According to TM, monoclinic RuTi₂Si₂ [C2/m, No. 12] has a volume of 15 Å³/atom. At the HISS level, trigonal InSrGeH [P3m1, No. 156] shows a volume of 22 Å³/atom. According to r2SCAN+SOC, monoclinic InTlK₂Br₄ [P2/m, No. 10] has a volume of 37 Å³/atom. At the DFT (LDA) level, monoclinic ordered PbSi₀.₅Ge₁.₅ [Cm, No. 8] (under 2 GPa pressure) shows a volume of 25 Å³/atom.